DFT results

According to r2SCAN+D4, AuS2I [C222_1, No. 20] (remark: doubtful) has a hole mass (harmonic mean over directions) of 0.729 m_e.